1. Y6In2N (space group Fm-3m), substitutional Ge impurity at the In site (Ge_In), substituted fraction x = 1/8: PET-OMat-S (machine-learned potential) substitution energy E_sub 0.04 eV
2. Cu2ZnSiS3Te(010) surface (space group Cm), 3.8 Å thick film: HSE06 average nearest-neighbor distance 2.252 Å, vertical distance between the film's topmost and bottommost nuclei 3.443 Å, minimum interatomic distance 2.153 Å
3. VSn4Se10 (space group C2/m): rVV10 electronic DOS in a window of about ±0.4 eV centered on the Fermi energy 0.458 states/eV per atom, spin polarisation near the Fermi level 33.47 %, largest on-site spin moment 1.237 μB
4. LaYIrZn (space group F-43m), substitutional Lu impurity at the La site (Lu_La), substituted fraction x = 1/8: PET-OMat-S (machine-learned potential) substitution energy E_sub -0.48 eV
5. Ti2Al2Hf2C5 (space group R-3m), substitutional Si impurity at the C site (Si_C) (5-fold site), substituted fraction x = 1/15: HSE06 (remark: doubtful: the cells may differ in a second way, such as a distortion that only some of them made, so their differences needn't come from the stated change) electronic DOS in a window of about ±0.4 eV centered on the Fermi energy 0.211 states/eV per atom
6. δ′-Ti2N(101) surface (space group I41/amd), 3.7 Å thick film: HSE06 (remark: doubtful: it includes the strain energy of another functional's geometry) specific surface energy 2.58 J m⁻²
7. YC3O6H3 (space group R3m), N substituting for O (2-fold site), 1 in 12: HSE06 computed largest E_g near the Fermi energy 3.354 eV, computed energy of the lowest unoccupied state relative to the highest occupied state 3.354 eV, total spin magnetic moment of the cell 1 μB, largest on-site spin moment 0.434 μB
8. ScNb2Si2(100) surface (space group P4/mbm), 6.9 Å thick film: PBEsol work function Φ 3.98 eV